Simulation summary

Task: estimate the r²SCAN result for the (11$\bar{2}$0) surface plane of rhombohedral PbY$_{4}$Ti$_{3}$O$_{14}$ [R$\bar{3}$m].
Answer: surface energy σ 1.28 J m⁻²

Task: estimate the r²SCAN result for the (0 1 0) surface plane of monoclinic Cu$_{3}$AsSe$_{3}$S [Cm].
Answer: surface energy σ 0.32 J m⁻²

Task: estimate the r²SCAN result for the (40-1) surface of Y6C2N [C2/m].
Answer: surface energy σ 1.04 J m⁻²

Q: What does r²SCAN give for the (0 0 1) surface plane of triclinic Ti$_{2}$Ta$_{4}$Nb$_{5}$ [P$\bar{1}$]?
A: The surface energy σ is 2.39 J m⁻².

Q: What does r²SCAN give for the (10$\bar{1}$1) surface plane of hexagonal Ta$_{2}$FeAl$_{3}$ [P6$_{3}$/mmc]?
A: The surface energy σ is 2.36 J m⁻².

Q: What does r²SCAN give for the (111) surface of YNi27Si26 [Pm-3m] (no spin)?
A: The surface energy σ is 0.39 J m⁻².

Q: What does r²SCAN give for the (0 2 1) surface plane of monoclinic Ba$_{8}$Ga$_{8}$O$_{19}$ [C2/m]?
A: The surface energy σ is 0.85 J m⁻².

Task: estimate the r2SCAN+rVV10 result for the (1 0 1) surface plane of tetragonal AgCuCdSnSe$_{4}$ [I$\bar{4}$].
Answer: surface energy σ 0.46 J m⁻²

Q: What does r²SCAN give for the (20$\bar{2}$3) surface plane of hexagonal Ta$_{4}$GaC$_{3}$ [P6$_{3}$/mmc]?
A: The surface energy σ is 2.45 J m⁻².

Task: estimate the r²SCAN result for the (2 2 1) surface plane of Heusler CuAuZn$_{2}$.
Answer: surface energy σ 1.16 J m⁻²

Task: estimate the r²SCAN result for the (0 4 1) surface plane of orthorhombic HfMoTc [Cmcm].
Answer: surface energy σ 2.90 J m⁻²

Q: What does r2SCAN+rVV10 give for the (210) surface of Sc2SbS [Pnma]?
A: The surface energy σ is 1.15 J m⁻².

Q: What does r²SCAN give for the (2 1 0) surface plane of orthorhombic HfZrSb [Pnma]?
A: The surface energy σ is 1.40 J m⁻².

Q: What does r²SCAN give for the (01-12) surface of Pt2ZnIn2 [P-3m1]?
A: The surface energy σ is 1.17 J m⁻².

Task: estimate the r2SCAN+rVV10 result for the (010) surface of PbS [Cmcm].
Answer: surface energy σ 0.25 J m⁻²

Q: What does r²SCAN give for the (10$\bar{1}$7) surface plane of rhombohedral Nd$_{4}$Ti$_{3}$SnO$_{14}$ [R$\bar{3}$m]?
A: The surface energy σ is 1.18 J m⁻².

Q: What does r²SCAN give for the (20-21) surface of 4H-SiC [P63mc] (remark: may be polar)?
A: The surface energy σ is 3.45 J m⁻².
Experiment gives SiC (phase not stated) a mean surface energy of 2.8 J/m² (ceramic).

Q: What does r2SCAN+D4 give for the (0001) surface plane of rhombohedral TeSe$_{2}$ [R$\bar{3}$m]?
A: The surface energy σ is 0.14 J m⁻².

Q: What does r²SCAN give for the (1 0 0) surface plane of orthorhombic Sc$_{5}$Si$_{4}$ [Pnma]?
A: The surface energy σ is 1.32 J m⁻².

Q: What does r²SCAN give for the (102) surface of AgZn2GaO4 [I-42m]?
A: The surface energy σ is 1.07 J m⁻².

Q: What does r²SCAN give for the (0001) surface plane of rhombohedral SrHf$_{3}$N$_{4}$ [R$\bar{3}$m] (a different cut)?
A: The surface energy σ is 1.83 J m⁻².

Task: estimate the r²SCAN result for the (1 0 5) surface plane of tetragonal WBe$_{8}$Ge$_{7}$As$_{16}$ [I$\bar{4}$].
Answer: surface energy σ 0.92 J m⁻²

Task: estimate the r²SCAN result for the (1 0 0) surface plane of orthorhombic Sc$_{5}$Si$_{2}$Sb$_{2}$ [Cmce].
Answer: surface energy σ 0.70 J m⁻²

Task: estimate the r2SCAN+rVV10 result for the (21$\bar{3}$0) surface plane of hexagonal K$_{6}$CdTe$_{4}$ [P6$_{3}$mc] (remark: perhaps lowered by a distortion).
Answer: surface energy σ 0.31 J m⁻²